Calculated properties

r2SCAN run on BaZrGe3O9 [P-6c2] finished: energy of formation = -2.5 eV/atom